Simulation summary

- one Cu atom on free-standing monolayer 1H-NbS2 with two S vacancies, one in each face and as close as they can be, where it lands, in a periodic sheet of 46 atoms: rev-vdW-DF2 work function of the atom-bearing side 5.95 eV
- pseudomorphic Ni on Au(110), 3 monolayers: r2SCAN+rVV10 (remark: two layers have merged into one denser, buckled layer) workfunction 4.80 eV, closest film–substrate contact to Au, first film layer 2.56 Å, mean Bader charge per first-layer atom 0.18 e, abs(m$_s$) per atom in the topmost layer, Hirshfeld partitioning 0.93 Bohr magnetons, top-layer d-band center, ε$_d$ − E$_F$ -1.64 eV
- Re on Mo(110) in pseudomorphic registry, 2 ML thick: r2SCAN+rVV10 workfunction 4.93 eV, closest film–substrate contact to Mo, first film layer 2.70 Å, mean Bader charge per first-layer atom -0.11 e, abs(m$_s$) per atom in the topmost layer, Hirshfeld partitioning 0.00 Bohr magnetons, top-layer d-band center, ε$_d$ − E$_F$ -0.69 eV
- single Pb atom on a pristine graphene monolayer without a substrate, adsorption site, 72-atom periodic sheet: r2SCAN+rVV10 work function of the atom-bearing side 3.94 eV
- an adlayer of Cp on Ni/Si-terminated NiSi(010) (axes b < a < c), 1.16 nm² cell: rev-vdW-DF2 work function at an adsorbate density of 3.5 nm⁻² 3.54 eV, average Bader charge per adsorbate at a coverage of 3.5 nm⁻² -1.31 e
- cubic TiN in Fm$\bar{3}$m, free-standing (110) slab, 0.45 nm thick,, number of atomic layers N = 3: DFT-r2SCAN (remark: this method missed its lab check on elements' work functions) WF 3.09 eV
- layer of surface-bound CN on a (110) slab of tetragonal MoSi$_2$ terminated by both Mo and Si atoms, A = 1.25 nm²: rev-vdW-DF2 work function at an adsorbate density of 6.4 nm⁻² 7.38 eV, average Bader charge per adsorbate at a coverage of 6.4 nm⁻² -0.83 e
- initially bare RuAl(110), after adsorbing 23.9 F per nm², 1.00 nm² cell: r2SCAN+rVV10 (remark: a rebuilt layer, which a real surface needn't reach; r2SCAN+rVV10's magnetism here may be an artefact; this method missed its lab check on level shifts) surface work function 6.41 eV, change in work function from the unmodified surface 1.57 eV
- V on Nb(100) in pseudomorphic registry, 3 ML thick: r2SCAN+rVV10 workfunction 3.74 eV, closest film–substrate contact to Nb, first film layer 2.77 Å, mean Bader charge per first-layer atom 0.22 e, abs(m$_s$) per atom in the topmost layer, Hirshfeld partitioning 2.18 Bohr magnetons, top-layer d-band center, ε$_d$ − E$_F$ 0.97 eV
- Cp-covered Cu(111), A = 1.41 nm²: rev-vdW-DF2 work function at an adsorbate density of 2.8 nm⁻² 3.99 eV, average Bader charge per adsorbate at a coverage of 2.8 nm⁻² -0.36 e, work function at an adsorbate density of 3.5 nm⁻² 4.16 eV, average Bader charge per adsorbate at a coverage of 3.5 nm⁻² -0.36 e, work function at an adsorbate density of 4.3 nm⁻² 4.61 eV, average Bader charge per adsorbate at a coverage of 4.3 nm⁻² -0.34 e
- CH adlayer on the N-terminated ε-TaN(10$\bar{1}$1) surface, A = 1.12 nm²: rev-vdW-DF2 (remark: the surface itself rearranges) work function at an adsorbate density of 11.6 nm⁻² 3.90 eV, average Bader charge per adsorbate at a coverage of 11.6 nm⁻² -0.35 e
- cubic CoAl in Pm$\bar{3}$m, free-standing [110] NW (diameter 1.31 nm), 48 atoms per unit cell, composition Al$_{24}$Co$_{24}$: DFT-PBEsol (remark: this method missed its lab check on elements' work functions) WF 4.39 eV